Q: What does DFT (r2SCAN) give for tetragonal intermetallic CoGa₄Al (No. 140)?
A: The per-atom electron population of the occupied Al(3p) states is 2.0 and the occupied Al 3p band center relative to the Fermi level is -4.52 eV.

Q: What does DFT (r2SCAN) give for monoclinic hafnium cobalt arsenide Hf₂CoAs (No. 11)?
A: The per-atom electron population of the occupied Hf(5d) states is 3.1, the occupied Hf 5d band center relative to the Fermi level is -2.37 eV, the per-atom electron population of the occupied Co(3d) states is 7.8, the occupied Co 3d band center relative to the Fermi level is -1.99 eV, the per-atom electron population of the occupied As(4s) states is 1.5 and the occupied As 4s band center relative to the Fermi level is -12.27 eV.

Task: estimate the DFT (r2SCAN) result for Sc2MgO (R-3m).
Answer: per-atom electron population of the occupied Sc(3d) states 1.9, occupied Sc 3d band center relative to the Fermi level -1.75 eV, per-atom electron population of the occupied O(2p) states 4.9 and occupied O 2p band center relative to the Fermi level -6.76 eV

Q: What does DFT (r2SCAN) give for orthorhombic rubidium thallium magnesium fluoride RbTl₂MgF₅ (No. 71)?
A: The per-atom electron population of the occupied F(2p) states is 5.7 and the centre of gravity of the occupied F 2p states with respect to the top of the valence band is -2.21 eV.

Task: estimate the r2SCAN+rVV10 result for hexagonal intermetallic RbKNaBi (No. 186).
Answer: per-atom electron population of the occupied Bi(6p) states 4.7 and centre of gravity of the occupied Bi 6p states with respect to the top of the valence band -0.55 eV

Task: estimate the DFT (r2SCAN) result for LaAg4Zn (F-43m).
Answer: per-atom electron population of the occupied Zn(3d) states 10 and occupied Zn 3d band center relative to the Fermi level -7.27 eV

Task: estimate the r2SCAN+rVV10 result for C10H7FN2O2 (P21).
Answer: per-atom electron population of the occupied N(2p) states 3.7, centre of gravity of the occupied N 2p states with respect to the top of the valence band -6.13 eV, per-atom electron population of the occupied F(2p) states 5.2 and centre of gravity of the occupied F 2p states with respect to the top of the valence band -6.19 eV

Q: What does DFT (r2SCAN) give for hexagonal Ni₂AsTe (No. 187)?
A: The per-atom electron population of the occupied Ni(3d) states is 8.9, the occupied Ni 3d band center relative to the Fermi level is -2.18 eV, the per-atom electron population of the occupied As(4s) states is 1.8, the occupied As 4s band center relative to the Fermi level is -11.42 eV, the per-atom electron population of the occupied As(4p) states is 3.6 and the occupied As 4p band center relative to the Fermi level is -4.12 eV.

Task: estimate the r2SCAN+rVV10 result for monoclinic C₁₀H₂₂N₄S₂ (No. 14).
Answer: per-atom electron population of the occupied S(3p) states 4.4 and centre of gravity of the occupied S 3p states with respect to the top of the valence band -1.61 eV

Q: What does DFT (r2SCAN) give for triclinic intermetallic Ni₂Pd₆Au₃ (No. 2)?
A: The per-atom electron population of the occupied Ni(3d) states is 8.6, the occupied Ni 3d band center relative to the Fermi level is -2.16 eV, the per-atom electron population of the occupied Pd(4d) states is 9.4, the occupied Pd 4d band center relative to the Fermi level is -2.46 eV, the per-atom electron population of the occupied Au(5d) states is 9.7 and the occupied Au 5d band center relative to the Fermi level is -4.28 eV.

Q: What does DFT (r2SCAN) give for monoclinic intermetallic La₃Ga₃Al (No. 12)?
A: The per-atom electron population of the occupied Ga(4p) states is 2.2, the occupied Ga 4p band center relative to the Fermi level is -1.74 eV, the per-atom electron population of the occupied Al(3p) states is 2.0 and the occupied Al 3p band center relative to the Fermi level is -2.82 eV.

Q: What does DFT (r2SCAN) give for tetragonal lanthanum nickel indium arsenide La₂Ni₄InAs₃ (No. 115)?
A: The per-atom electron population of the occupied In(5s) states is 1.2, the occupied In 5s band center relative to the Fermi level is -6.01 eV, the per-atom electron population of the occupied In(5p) states is 2.1, the per-atom electron population of the occupied As(4s) states is 1.5, the occupied As 4s band center relative to the Fermi level is -11.69 eV and the per-atom electron population of the occupied As(4p) states is 3.7.

Task: estimate the DFT (r2SCAN) result for orthorhombic niobium tungsten silicide Nb₂WSi₆ (No. 21).
Answer: per-atom electron population of the occupied Nb(4d) states 4.7, occupied Nb 4d band center relative to the Fermi level -3.05 eV, per-atom electron population of the occupied W(5d) states 5.3, occupied W 5d band center relative to the Fermi level -3.26 eV, per-atom electron population of the occupied Si(3p) states 2.7 and occupied Si 3p band center relative to the Fermi level -4.64 eV

Q: What does DFT (r2SCAN) give for tetragonal intermetallic BaRhZnGa₂ (No. 123)?
A: The per-atom electron population of the occupied Ba(5p) states is 5.9, the occupied Ba 5p band center relative to the Fermi level is -14.00 eV, the per-atom electron population of the occupied Rh(4d) states is 8.5, the occupied Rh 4d band center relative to the Fermi level is -3.26 eV, the per-atom electron population of the occupied Zn(3d) states is 10 and the occupied Zn 3d band center relative to the Fermi level is -7.39 eV.

Task: estimate the DFT (r2SCAN) result for AcCdPO (P4/nmm).
Answer: per-atom electron population of the occupied P(3p) states 4.3, centre of gravity of the occupied P 3p states with respect to the top of the valence band -2.10 eV, per-atom electron population of the occupied O(2p) states 4.6 and centre of gravity of the occupied O 2p states with respect to the top of the valence band -3.13 eV

Q: What does DFT (r2SCAN) give for Gd3Pt2Si4 (C2/m)?
A: The per-atom electron population of the occupied Si(3p) states is 3.0 and the occupied Si 3p band center relative to the Fermi level is -3.28 eV.